Calculated properties

crystal	theory	remark	result
*AlCl3 + *CuI → *AlCl3I + *Cu on Al-terminated θ-phase CuAl2(001)	harmonic transition-state theory on RPBE//rev-vdW-DF2	the surface itself rearranges	log₁₀(k_−1/s⁻¹), reverse step, per site with θ = 1 for each reacting adsorbate, T = 300 °C 9.4
step MoO2Br2* + H* → MoO2Br* + HBr* on the Si-terminated (112) facet of the tetragonal phase of MoSi2	harmonic transition-state theory on rev-vdW-DF2	this method missed its lab check on barriers; the surface itself rearranges	log₁₀(k_−1/s⁻¹), reverse step, per site with θ = 1 for each reacting adsorbate, T = 300 °C 7.9
reaction of adsorbed Ti(NH)Br3 to give adsorbed Ti(HBr)NBr2 on a slab of TiN(100) terminated by N/Ti	harmonic transition-state theory on RPBE//rev-vdW-DF2	a bond is so stretched that an adsorbate may be little more than its pieces	common logarithm of the rate constant of the back reaction in s⁻¹ at 300 °C 13.1
reaction of adsorbed Al(CH3)3 with adsorbed RhCl(CO)2 to form adsorbed Al(CH3)3Cl and Rh(CO)2 on Rh(111)	harmonic transition-state theory on rev-vdW-DF2	this method missed its lab check on barriers; a pose with a barely broken bond is lower; only an estimate, as no saddle converged	log₁₀(k_−1/s⁻¹), reverse step, per site with θ = 1 for each reacting adsorbate, T = 300 °C 13.1
splitting of surface-bound CCCC into 2 surface-bound C2 fragments on aluminum-terminated Al3Ta(110)	harmonic transition-state theory on rev-vdW-DF2	this method missed its lab check on barriers; a lower minimum than the products' lies just after the saddle	log₁₀(k_−1/s⁻¹), reverse step, per site with θ = 1 for each reacting adsorbate, T = 300 °C 9.6
conversion of SiI* + H* to HI* + Si* over IrSi(011) with Si termination (b the shortest axis, c the longest)	harmonic transition-state theory on rev-vdW-DF2	this method missed its lab check on barriers; no saddle, and the path may rise further	log₁₀(k_−1/s⁻¹), reverse step, per site with θ = 1 for each reacting adsorbate, T = 300 °C 12.8
reaction of adsorbed RuF5 with adsorbed Si(CH3)3 to form adsorbed RuF4 and SiF(CH3)3 on Ru(0001)	harmonic transition-state theory on rev-vdW-DF2	this method missed its lab check on barriers; further bonds break past the saddle	log₁₀(k_−1/s⁻¹), reverse step, per site with θ = 1 for each reacting adsorbate, T = 300 °C 1.4
elementary step Co(CH3CH(CH3)NCHCHNC(CH3)CH3)* ⟶ Co* + CH3CH(CH3)NCHCHNC(CH3)CH3* on Al/Co-terminated CoAl(110)	harmonic transition-state theory on rev-vdW-DF2	this method missed its lab check on barriers; the program warned about an electronic state; the saddle has no imaginary mode on a rigid slab	log₁₀(k_−1/s⁻¹), reverse step, per site with θ = 1 for each reacting adsorbate, T = 300 °C 1.7